a-InGaZnO4 (cooling rate 270 K/ps), In atom (with a share of the trapped electrons; neighbours O at 2.04, 2.05, 2.23, 2.35 and 2.49 Å; nearest metal Ga at 3.00 Å; 2.1 Å from the defect) at an O vacancy (charge 0; the missing O was bonded to 2 In and 2 Zn; nearest metals Zn at 1.7 Å, In at 1.9 Å, In at 2.1 Å, Zn at 2.6 Å and Zn at 3.2 Å) by HSE06 on r2SCAN geometries (remark: such values missed their lab check, which had only other elements; a learned potential made the glass) → nuclear quadrupole interaction constant C_Q(¹¹⁵In) -360 MHz, EFG tensor asymmetry 0.48
a-InZnO (In:Zn = 1:1), In atom (bonded to 6 O at 2.09 to 2.33 Å), pristine, quenched model 4 by LAK on r2SCAN geometries (remark: such values missed their lab check, which had only other elements; a learned potential made the glass) → nuclear quadrupole interaction constant C_Q(¹¹⁵In) -237 MHz